Simulation summary

## trigonal Pb2CdSe3 (lead cadmium selenide) (P-3m1)
RPBE results
Hill-averaged shear modulus GH: 19.20 GPa
polycrystalline Young's modulus (Hill): 50.33 GPa
elastic stiffness coefficient c11: 67.14 GPa
elastic stiffness coefficient c12: 33.94 GPa
elastic stiffness coefficient c13: 32.41 GPa

## cubic Li3NbS4 (lithium niobium sulfide) (P-43m)
PBEsol results
Hill-averaged shear modulus GH: 6.49 GPa
polycrystalline Young's modulus (Hill): 16.35 GPa
elastic stiffness coefficient c11: 31.30 GPa
elastic stiffness coefficient c12: 1.42 GPa
elastic stiffness coefficient c44: 3.42 GPa

## orthorhombic Ta2GeC (Immm)
PET-OMAD-S (machine-learned potential) results
Hill-averaged shear modulus GH: 76.48 GPa
polycrystalline Young's modulus (Hill): 200.7 GPa
Poisson's ratio (Voigt–Reuss–Hill average): 0.312
isotropic aggregate VP: 4.698 km/s
transverse wave speed cT in a polycrystalline solid: 2.457 km/s
ΘD (elastic): 334.5 K

## trigonal Bi2InN3 (bismuth indium nitride) (P-3m1)
PBEsol results
remark: doubtful
Hill-averaged shear modulus GH: 52.35 GPa
polycrystalline Young's modulus (Hill): 140.3 GPa
elastic stiffness coefficient c11: 210.2 GPa
elastic stiffness coefficient c12: 124.2 GPa
elastic stiffness coefficient c13: 101.2 GPa
elastic stiffness coefficient c33: 246.0 GPa

## RhCu (P-6m2)
MACE-MPA-0 (machine-learned potential) results
Hill-averaged shear modulus GH: 73.44 GPa
polycrystalline Young's modulus (Hill): 194.9 GPa
elastic stiffness coefficient c11: 317.3 GPa
elastic stiffness coefficient c12: 166.8 GPa
elastic stiffness coefficient c13: 106.6 GPa
elastic stiffness coefficient c33: 300.5 GPa

## Ti2V2CN (I-4m2)
PET-OMat-S (machine-learned potential) results
Hill-averaged shear modulus GH: 69.32 GPa
polycrystalline Young's modulus (Hill): 180.9 GPa
elastic stiffness coefficient c11: 363.6 GPa
elastic stiffness coefficient c12: 123.6 GPa
elastic stiffness coefficient c13: 76.49 GPa
elastic stiffness coefficient c33: 193.4 GPa

## monoclinic ordered Sn0.5Si0.5O2 (C2)
SevenNet-0 (machine-learned potential) results
Hill-averaged shear modulus GH: 8.78 GPa
polycrystalline Young's modulus (Hill): 23.14 GPa
Poisson's ratio (Voigt–Reuss–Hill average): 0.317
isotropic aggregate VP: 3.301 km/s
transverse wave speed cT in a polycrystalline solid: 1.708 km/s
ΘD (elastic): 211.9 K

## γ′-Fe4C (Pm-3m)
PET-OMat-S (machine-learned potential) results
Hill-averaged shear modulus GH: 47.15 GPa
polycrystalline Young's modulus (Hill): 131.2 GPa
elastic stiffness coefficient c11: 313.4 GPa
elastic stiffness coefficient c12: 143.5 GPa
elastic stiffness coefficient c44: 31.10 GPa